First-principles data

At the r²SCAN with hybrid band edges level, the interface between amorphous Zn0.8La0.2O1.1 and GaN (remark: a learned potential made the glass) shows a valence band offset (VBO, hole barrier) of 0.254 eV.
According to r²SCAN+rVV10 with HSE06 band edges, Pmn21 AgCu2PS4(010) on P21/c La2SiO5(10-1) has an E_v(AgCu2PS4) - E_v(La2SiO5) of 1.47 eV and an E_c(AgCu2PS4) - E_c(La2SiO5) of -2.28 eV.
According to r²SCAN+rVV10, a CoGe(100) (C2/m)/Bi12GeO20(110) (I23) junction has a shortest interatomic distance across the interface of 1.87 Å and an interfacial dipole of 0.77 eV.
At the r2SCAN meta-GGA level, MoPt2Si3 on InP(110) shows an interface energy of 1.01 J m-2.
According to HSE06 + SOC, GaSb/Al0.375Ga0.625As0.0625Sb0.9375 on GaSb(001) has an E_c(Al0.375Ga0.625As0.0625Sb0.9375) - E_c(GaSb) of 0.223 eV, an E_v(GaSb) - E_v(Al0.375Ga0.625As0.0625Sb0.9375) of 0.198 eV, a computed band gap E_g of GaSb of 0.589 eV and a computed band gap E_g of Al0.375Ga0.625As0.0625Sb0.9375 of 1.010 eV.
According to r²SCAN+rVV10 with HSE06 band edges, monolayer MoSe2 on Mo(111) (remark: this method failed a lab check: a barrier's change between two contacts, against spectra) has an electron barrier height of 0.756 eV and a hole barrier height of 1.049 eV.
At the HSE06 + SOC level, the In0.8125Ga0.1875As0.4375P0.5625/InxGa1−xP (x = 0.8125) heterojunction grown on InP(001) shows an E_c(In0.8125Ga0.1875P) - E_c(In0.8125Ga0.1875As0.4375P0.5625) of 0.224 eV, an E_v(In0.8125Ga0.1875As0.4375P0.5625) - E_v(In0.8125Ga0.1875P) of 0.156 eV, a computed band gap E_g of In0.8125Ga0.1875As0.4375P0.5625 of 0.988 eV and a computed band gap E_g of In0.8125Ga0.1875P of 1.368 eV.
According to r²SCAN+rVV10 with HSE06 band edges, an YSi2(11-20) (P6/mmm) contact to HfO2(111) (Fm-3m) (remark: this method failed a lab check: a barrier's change between two metals on one substrate) has an electron barrier height of 1.29 eV and a hole barrier height of 4.14 eV.
At the dielectric-dependent PBE0 level, the interface between amorphous MgO and InSb (remark: a learned potential made the glass; this method failed its lab check) shows a computed band gap of the dielectric of 5.660 eV.
At the a dielectric-dependent hybrid + SOC level, Ba0.5Pb0.5Zr0.5Ge0.5O3/K0.5Na0.5Ta0.25Nb0.75O3 on CaZrO3(001) shows an E_v(Ba0.5Pb0.5Zr0.5Ge0.5O3) - E_v(K0.5Na0.5Ta0.25Nb0.75O3) of 0.414 eV, a computed band gap E_g of Ba0.5Pb0.5Zr0.5Ge0.5O3 of 4.409 eV and a computed band gap E_g of K0.5Na0.5Ta0.25Nb0.75O3 of 3.048 eV.
According to r²SCAN+rVV10 with HSE06 band edges, P4/mmm TiAl(101) on I-42m Zr3GeO8(101) (remark: this method failed a lab check: a barrier's change between two metals on one substrate) has an electron barrier height of 1.07 eV and a hole barrier height of 4.65 eV.
At the HSE06 + SOC level, the AlAs/InxAl1−xP (x = 0.125) heterojunction grown on GaAs(110) shows an E_c(In0.125Al0.875P) - E_c(AlAs) of -0.189 eV, an E_v(AlAs) - E_v(In0.125Al0.875P) of 0.309 eV, a computed band gap E_g of AlAs of 1.969 eV and a computed band gap E_g of In0.125Al0.875P of 2.090 eV.